Task: estimate the PBE+D3 result for ordered Cd0.5Hg0.5Br2 (P-4m2).
Answer: hole mass (harmonic mean over directions) 0.817 m_e

Task: estimate the DFT-LDA result for a sheet of W2S3Se.
Answer: hole mass (harmonic mean over directions) 0.441 m_e

Task: estimate the GGA-PBE result for Mg2Cd3ZnTe6 (C222).
Answer: hole mass (harmonic mean over directions) 0.250 m_e

Q: What does GGA-PBE give for Ce2BaSnO6 (R3) (remark: doubtful)?
A: The hole mass (harmonic mean over directions) is 1.731 m_e.

Task: estimate the GGA-PBEsol result for ordered Hf0.5Ti0.5O2 (Pmmm) (-2.4% uniaxial deformation along [100]).
Answer: hole mass (harmonic mean over directions) 2.671 m_e, energy relative to the unstrained cell 8.282 meV/atom and uniaxial stress, positive in tension -9.611 GPa

Task: estimate the DFT-LDA result for Tl2TeCl6 (Fm-3m) (+1% uniaxial strain along [001]) (remark: doubtful).
Answer: hole mass (harmonic mean over directions) 4.211 m_e

Task: estimate the GGA-PBE result for ordered InAg2Cl2.5Br0.5 (P3m1) (biaxially strained by -1% in the (10-10) plane).
Answer: hole mass (harmonic mean over directions) 1.123 m_e, energy relative to the unstrained cell 0.433 meV/atom and mean in-plane stress, positive in tension -0.180 GPa

Task: estimate the LAK result for Sc3Y2N5 (I4/mmm).
Answer: hole mass (harmonic mean over directions) 0.383 m_e

Q: What does r²SCAN give for a nanosheet of PbSe?
A: The hole mass (harmonic mean over directions) is 0.149 m_e.

Q: What does GGA-PBEsol give for 33R-SiC (R3m) (-3% uniaxial deformation along [11-20])?
A: The hole mass (harmonic mean over directions) is 0.672 m_e, the energy relative to the unstrained cell is 14.36 meV/atom and the uniaxial stress, positive in tension is -15.04 GPa.
Experiment gives unstrained SiC (α, P63mc) a hole mass of 1 m_e (weighted average).

Q: What does GGA-PBE give for Mg4Zn3O7 (R3m) (P = 8 GPa)?
A: The hole mass (harmonic mean over directions) is 1.216 m_e.

Task: estimate the r²SCAN+D3(BJ) result for CuAu-ordered Ga2AsP (P-4m2) (-1.5% biaxial strain in the (001) plane).
Answer: hole mass (harmonic mean over directions) 0.183 m_e, energy relative to the unstrained cell 4.339 meV/atom and mean in-plane stress, positive in tension -2.202 GPa

Task: estimate the r²SCAN+D3(BJ) result for ordered Hg0.25Mg0.75S0.5Se0.5 (Pmm2) (remark: doubtful).
Answer: hole mass (harmonic mean over directions) 0.606 m_e

Task: estimate the optB88-vdW result for ordered Ga0.125Al0.875P (Pm) (-1% uniaxial deformation along [010]).
Answer: hole mass (harmonic mean over directions) 0.435 m_e

Task: estimate the r²SCAN result for PbTe (P63/mmc).
Answer: hole mass (harmonic mean over directions) 0.220 m_e
Measurements on PbTe (halite, Fm-3m) find a hole mass of 0.14 m_e (density-of-states).

Task: estimate the TPSS result for ScBa2TaO6 (Amm2) (remark: doubtful).
Answer: hole mass (harmonic mean over directions) 1.627 m_e

Q: What does vdW-DF-cx give for HfSiC2 (P63mc)?
A: The hole mass (harmonic mean over directions) is 1.349 m_e.

Task: estimate the GGA-PBEsol result for KLiTa2O6 (R3) (remark: doubtful).
Answer: hole mass (harmonic mean over directions) 1.921 m_e

Q: What does rev-vdW-DF2 give for ordered Hf0.4Zr0.6S1.4Se0.6 (P3m1) (+3% equibiaxial strain in (0001), other strain components zero)?
A: The hole mass (harmonic mean over directions) is 0.341 m_e, the energy relative to the unstrained cell is 18.66 meV/atom and the mean in-plane stress, positive in tension is 4.176 GPa.

Task: estimate the r²SCAN result for Sr2PbTiO6 (P4/mmm) (remark: doubtful).
Answer: hole mass (harmonic mean over directions) 0.533 m_e

Q: What does AM05 give for SnSi5Ge6 (C2) (+3% uniaxial strain along [010], other dimensions held)?
A: The hole mass (harmonic mean over directions) is 0.091 m_e, the energy relative to the unstrained cell is 7.711 meV/atom and the uniaxial stress, positive in tension is 3.640 GPa.

Task: estimate the GGA-PBE result for Mg2ZrO4 (Imma) (+2% uniaxial deformation along [010]) (remark: doubtful).
Answer: hole mass (harmonic mean over directions) 1.287 m_e

Q: What does DFT-LDA give for ScGe2SbSe5 (P3m1)?
A: The hole mass (harmonic mean over directions) is 0.367 m_e.

Task: estimate the LAK result for Y2Sc4AlN7 (R3m).
Answer: hole mass (harmonic mean over directions) 0.436 m_e